Computed values

r²SCAN predicts that tetragonal intermetallic Ca2Zn (space group I4/mmm) has an absorption of a small sphere in water (400 to 700 nm) of 55 μm²/μm³ and an absorption of a small sphere in water (700 to 1350 nm) of 5.6 μm²/μm³.
r²SCAN gives tetragonal intermetallic Ru2Al3 (space group I4/mmm) an absorption of a small sphere in water (400 to 700 nm) of 11 μm²/μm³ and an absorption of a small sphere in water (700 to 1350 nm) of 9.0 μm²/μm³.
r²SCAN gives orthorhombic intermetallic Ti5Rh6Zn (space group Immm) an absorption of a small sphere in water (400 to 700 nm) of 9.3 μm²/μm³ and an absorption of a small sphere in water (700 to 1350 nm) of 5.6 μm²/μm³.
r²SCAN gives cubic manganese tungsten silicide (Mn2WSi) (space group Fm-3m) an absorption of a small sphere in water (400 to 700 nm) of 4.5 μm²/μm³ and an absorption of a small sphere in water (700 to 1350 nm) of 0.59 μm²/μm³.
r²SCAN predicts that orthorhombic Pt2RhSnY3Zn2 (space group Amm2) has an absorption of a small sphere in water (400 to 700 nm) of 17 μm²/μm³ and an absorption of a small sphere in water (700 to 1350 nm) of 7.2 μm²/μm³.
r²SCAN gives Cu3Au2Ge (space group Cmmm) an absorption of a small sphere in water (400 to 700 nm) of 19 μm²/μm³ and an absorption of a small sphere in water (700 to 1350 nm) of 2.7 μm²/μm³.
r²SCAN+rVV10 gives Mg2GeBi (space group R3m) an absorption of a small sphere in water (400 to 700 nm) of 8.0 μm²/μm³ and an absorption of a small sphere in water (700 to 1350 nm) of 9.8 μm²/μm³.
r²SCAN predicts that ZrNb2Mn3 (space group P4/mmm) has an absorption of a small sphere in water (400 to 700 nm) of 14 μm²/μm³ and an absorption of a small sphere in water (700 to 1350 nm) of 5.7 μm²/μm³.
r²SCAN gives monoclinic intermetallic BaIn2Sn3 (space group C2/m) an absorption of a small sphere in water (400 to 700 nm) of 11 μm²/μm³ and an absorption of a small sphere in water (700 to 1350 nm) of 2.9 μm²/μm³.
r²SCAN gives orthorhombic intermetallic NiRu4Ir (space group Amm2) an absorption of a small sphere in water (400 to 700 nm) of 5.9 μm²/μm³ and an absorption of a small sphere in water (700 to 1350 nm) of 2.3 μm²/μm³.
r²SCAN predicts that BaPd4SbAs2 (space group P4/mmm) has an absorption of a small sphere in water (400 to 700 nm) of 27 μm²/μm³ and an absorption of a small sphere in water (700 to 1350 nm) of 7.3 μm²/μm³.
r²SCAN gives tetragonal palladium indium telluride (Pd14InTe) (space group P4/mmm) an absorption of a small sphere in water (400 to 700 nm) of 17 μm²/μm³ and an absorption of a small sphere in water (700 to 1350 nm) of 3.9 μm²/μm³.
r²SCAN predicts that B2 AlRh (space group Pm-3m) has an absorption of a small sphere in water (400 to 700 nm) of 17 μm²/μm³ and an absorption of a small sphere in water (700 to 1350 nm) of 7.5 μm²/μm³.
r²SCAN gives TiRhAu (space group Imm2) an absorption of a small sphere in water (400 to 700 nm) of 7.6 μm²/μm³ and an absorption of a small sphere in water (700 to 1350 nm) of 4.4 μm²/μm³.
r²SCAN gives hexagonal intermetallic HoAgSn (space group P63mc) an absorption of a small sphere in water (400 to 700 nm) of 13 μm²/μm³ and an absorption of a small sphere in water (700 to 1350 nm) of 2.7 μm²/μm³.
r²SCAN gives hexagonal intermetallic AgAu6Zn6 (space group P6/mmm) an absorption of a small sphere in water (400 to 700 nm) of 15 μm²/μm³ and an absorption of a small sphere in water (700 to 1350 nm) of 2.9 μm²/μm³.
r²SCAN predicts that La6RuRhIn2 (space group R-3) has an absorption of a small sphere in water (400 to 700 nm) of 19 μm²/μm³ and an absorption of a small sphere in water (700 to 1350 nm) of 5.1 μm²/μm³.
r²SCAN predicts that monoclinic intermetallic TiNb6Rh2 (space group C2/m) has an absorption of a small sphere in water (400 to 700 nm) of 11 μm²/μm³ and an absorption of a small sphere in water (700 to 1350 nm) of 2.8 μm²/μm³.
r²SCAN predicts that orthorhombic intermetallic Ca6Au2Ga (space group Fmmm) has an absorption of a small sphere in water (400 to 700 nm) of 55 μm²/μm³ and an absorption of a small sphere in water (700 to 1350 nm) of 6.0 μm²/μm³.
r²SCAN gives orthorhombic intermetallic V3Cr3Mn2 (space group Pmmm) an absorption of a small sphere in water (400 to 700 nm) of 8.5 μm²/μm³ and an absorption of a small sphere in water (700 to 1350 nm) of 4.8 μm²/μm³.
r²SCAN gives orthorhombic intermetallic Ca6Au5 (space group Immm) an absorption of a small sphere in water (400 to 700 nm) of 47 μm²/μm³ and an absorption of a small sphere in water (700 to 1350 nm) of 3.9 μm²/μm³.
r²SCAN gives YNiBN (space group P4/nmm) an absorption of a small sphere in water (400 to 700 nm) of 20 μm²/μm³ and an absorption of a small sphere in water (700 to 1350 nm) of 14 μm²/μm³.
r²SCAN predicts that hexagonal intermetallic BaZnIn (space group P-6m2) has an absorption of a small sphere in water (400 to 700 nm) of 22 μm²/μm³ and an absorption of a small sphere in water (700 to 1350 nm) of 8.6 μm²/μm³.
r²SCAN gives orthorhombic intermetallic Zr5Pd (space group Cmmm) an absorption of a small sphere in water (400 to 700 nm) of 16 μm²/μm³ and an absorption of a small sphere in water (700 to 1350 nm) of 4.0 μm²/μm³.
r²SCAN gives cubic intermetallic LaYPd4 (space group F-43m) an absorption of a small sphere in water (400 to 700 nm) of 15 μm²/μm³ and an absorption of a small sphere in water (700 to 1350 nm) of 4.3 μm²/μm³.
r²SCAN predicts that tetragonal zirconium platinum phosphide (ZrPt5P) (space group P4/mmm) has an absorption of a small sphere in water (400 to 700 nm) of 9.5 μm²/μm³ and an absorption of a small sphere in water (700 to 1350 nm) of 3.3 μm²/μm³.
r²SCAN predicts that tetragonal intermetallic WNiPt6 (space group I4/mmm) has an absorption of a small sphere in water (400 to 700 nm) of 10 μm²/μm³ and an absorption of a small sphere in water (700 to 1350 nm) of 2.7 μm²/μm³.
r²SCAN gives monoclinic intermetallic La3Ni4In7 (space group C2/m) an absorption of a small sphere in water (400 to 700 nm) of 18 μm²/μm³ and an absorption of a small sphere in water (700 to 1350 nm) of 4.7 μm²/μm³.
r²SCAN predicts that hexagonal AsAuC2V4 (space group P-6m2) has an absorption of a small sphere in water (400 to 700 nm) of 17 μm²/μm³ and an absorption of a small sphere in water (700 to 1350 nm) of 4.2 μm²/μm³.
r²SCAN gives PtCuGa (space group P3m1) an absorption of a small sphere in water (400 to 700 nm) of 21 μm²/μm³ and an absorption of a small sphere in water (700 to 1350 nm) of 4.9 μm²/μm³.
r²SCAN+rVV10 gives orthorhombic barium platinum bismuth arsenide (BaPtBiAs) (space group Cmcm) an absorption of a small sphere in water (400 to 700 nm) of 18 μm²/μm³ and an absorption of a small sphere in water (700 to 1350 nm) of 7.5 μm²/μm³.
r²SCAN gives Y3CuZn2 (space group Cmmm) an absorption of a small sphere in water (400 to 700 nm) of 19 μm²/μm³ and an absorption of a small sphere in water (700 to 1350 nm) of 8.3 μm²/μm³.